| Crystal | Space group | Functional | Result |
|---|---|---|---|
| YFe2O4 | C2/m | r2SCAN+U | average Y Bader charge 2.24 e; average Fe Bader charge 1.66 e; average O Bader charge -1.39 e |
| CrCu6O8 | Fm-3m, No. 225 | r2SCAN+U | average Cu Bader charge 1.12 e; average Cr Bader charge 2.04 e; average O Bader charge -1.09 e |
| NaTl | P6_3/mmc, No. 194 | r²SCAN | average Na Bader charge 0.77 e; average Tl Bader charge -0.77 e |
| Sr2IrSn8 | P4/mmm | r²SCAN | average Sr Bader charge 1.30 e; average Ir Bader charge -1.25 e; average Sn Bader charge -0.17 e |
| PrAu3Al7 | R-3c | r²SCAN | average Pr Bader charge 1.51 e; average Au Bader charge -3.49 e; average Al Bader charge 1.28 e |
| NbNi6Sb | Pmm2, No. 25 | r²SCAN | average Nb Bader charge 1.26 e; average Ni Bader charge -0.27 e; average Sb Bader charge 0.33 e |
| VCu5Au6 | Immm | r²SCAN | average V Bader charge 1.23 e; average Cu Bader charge 0.33 e; average Au Bader charge -0.48 e |
| ErO2SeTm | P2_1/m, No. 11 | r²SCAN | average Er Bader charge 2.11 e; average Tm Bader charge 2.11 e; average O Bader charge -1.41 e; average Se Bader charge -1.41 e |
| BiSe4Tl3 | R-3m, No. 166 | r2SCAN+rVV10 | average Tl Bader charge 0.64 e; average Bi Bader charge 1.13 e; average Se Bader charge -0.76 e |
| CaMgO4Si | Pnma, No. 62 | r²SCAN | average Ca Bader charge 1.61 e; average Mg Bader charge 1.77 e; average Si Bader charge 3.30 e; average O Bader charge -1.67 e |
| Au6InZn2 | C2/m, No. 12 | r²SCAN | average Au Bader charge -0.37 e; average Zn Bader charge 0.67 e; average In Bader charge 0.88 e |
| Nb3Ta4Ti4 | C2/m, No. 12 | r²SCAN | average Ti Bader charge 0.92 e; average Ta Bader charge -0.60 e; average Nb Bader charge -0.42 e |
| Ag2Au3Ca2 | C2/m, No. 12 | r²SCAN | average Ca Bader charge 1.44 e; average Ag Bader charge -0.29 e; average Au Bader charge -0.77 e |
| Ag3Mg6Zn | P2_1/m, No. 11 | r²SCAN | average Mg Bader charge 1.44 e; average Ag Bader charge -2.16 e; average Zn Bader charge -2.15 e |
| Cr2F8Mo | C2/m, No. 12 | r2SCAN+U | average Cr Bader charge 1.87 e; average Mo Bader charge 2.22 e; average F Bader charge -0.75 e |
| HfS6Zr | Pm, No. 6 | r2SCAN+rVV10 | average Hf Bader charge 2.19 e; average Zr Bader charge 2.11 e; average S Bader charge -0.72 e |
| Bi3As | R3m | r2SCAN+rVV10 | average Bi Bader charge 0.18 e; average As Bader charge -0.53 e |
| Cl3CuFTl2 | Immm, No. 71 | r2SCAN+U | average Tl Bader charge 0.76 e; average Cu Bader charge 1.23 e; average Cl Bader charge -0.67 e; average F Bader charge -0.74 e |
| PdSb3 | Im-3, No. 204 | r2SCAN+rVV10 | average Pd Bader charge -0.51 e; average Sb Bader charge 0.17 e |
| AlRh5Sc6 | Immm, No. 71 | r²SCAN | average Sc Bader charge 1.55 e; average Rh Bader charge -1.74 e; average Al Bader charge -0.58 e |
| Tl3Mg2UTe6 | C2/m | r2SCAN+rVV10 | average Tl Bader charge 0.47 e; average Mg Bader charge 1.64 e; average U Bader charge 1.75 e; average Te Bader charge -1.07 e |
| Mg2NpO6Zn | R3, No. 146 | r2SCAN+U | average Mg Bader charge 1.76 e; average Zn Bader charge 1.40 e; average Np Bader charge 2.78 e; average O Bader charge -1.28 e |
| HfNi10Sc | Pmmm, No. 47 | r²SCAN | average Sc Bader charge 1.67 e; average Hf Bader charge 1.81 e; average Ni Bader charge -0.35 e |
| B2Nb2W | P4/mbm, No. 127 | r²SCAN | average Nb Bader charge 1.24 e; average W Bader charge -0.03 e; average B Bader charge -1.22 e |